{"formula": "ordered In0.25Ga0.75P0.75As0.25", "sg": "R3m, No. 160", "case": "selenium atom occupying an arsenic lattice site, 1 out of 4", "xc": "DFT (r2SCAN)", "unit-cell parameter a [angstrom]": 3.972, "c-axis length [angstrom]": 39.29, "average distance from the impurity site to the 4 nearest atoms [angstrom]": 2.631, "change in average atomic volume [%]": 0.807}
{"formula": "K2SrNiN6O12", "sg": "Fm-3, No. 202", "case": "neutral strontium-on-potassium antisite, 44-site supercell", "xc": "PBEsol+DMFT", "long-time d-shell moment in the paramagnet (maximum over sites) [μ_B]": 1.690, "largest equal-time local magnetic moment of any d shell [μ_B]": 1.814}
{"formula": "Zr3NbN4", "sg": "R-3m, No. 166", "xc": "DFT (r2SCAN)", "unit-cell parameter a [angstrom]": 3.212, "c-axis length [angstrom]": 31.43, "D_calc [g/cm³]": 7.497, "average nearest-neighbor distance ⟨d_NN⟩ [angstrom]": 2.264, "shortest interatomic distance [angstrom]": 2.242}
{"formula": "SiGe", "sg": "C2/m", "case": "(001) surface, 6.7 Å film, hydrogen-capped", "xc": "DFT (PBEsol)", "remark": "doubtful: the cell's symmetry or starting geometry may have kept it from a lower structure", "ionization potential [eV]": 5.00}